PBEsol gives the (001) surface of Ta3WMo (C2/m) (11.1 Å film) a surface energy γ of 3.6 J m-2.